{"compound": "La,W-codoped polar orthorhombic Hf0.5Zr0.5O2 (Pca2₁) with 6.25% La and 3.12% W on the cation sites", "system": "zero pressure, one Zr15Hf14La2WO64 SQS", "method": "r²SCAN", "orientationally averaged static dielectric constant, clamped cell": 26.7, "ε_aa(0) at fixed strain, a being the long axis": 22.3, "strain-clamped static dielectric constant ε_bb": 29.8, "static dielectric constant along the polar c axis at fixed strain": 28.0}
{"compound": "polar o-phase HfO2 (Pca21, No. 29) with Se at an anion-site fraction of 1.56%", "system": "supercell of Hf32O63Se, σ_ij = 0 for all components", "method": "r²SCAN", "orientationally averaged static dielectric constant, clamped cell": 22.5, "ε_aa(0) at fixed strain, a being the long axis": 20.0, "strain-clamped static dielectric constant ε_bb": 24.5, "static dielectric constant along the polar c axis at fixed strain": 23.0}
{"compound": "perovskite BaTiO3:Sr,Zr (1 Sr_Ba + 1 Zr_Ti per 8 f.u.)", "system": "one SQS supercell relaxed to zero stress, R3m symmetry, a_pc ≤ b_pc ≤ c_pc, monodomain, fixed-strain response at T = 0 K", "method": "PBEsol", "remark": "the same calculation in r2SCAN+rVV10 missed its lab check; the cell is polar, so this may be a frozen ferroelectric's response", "mean static relative permittivity": 48.0, "static k-value in the a direction": 48.0, "b-axis static k value": 48.0, "static permittivity ε_c": 48.0}
{"compound": "S-doped monoclinic HfO2 (P21/c) with S on 3.12% of anion sites", "system": "supercell of Hf32O62S2, σ_ij = 0 for all components", "method": "HSE06", "orientationally averaged static dielectric constant, clamped cell": 18.0, "minimum principal value of the static relative permittivity tensor at fixed strain": 15.2, "intermediate principal static dielectric constant (strain-clamped)": 18.6, "highest principal static relative permittivity at constant strain": 20.2}